At the r²SCAN level, BaSrIrO4 in #107 shows a density of states within about 0.2 eV of the Fermi level of 0.514 states/eV per atom.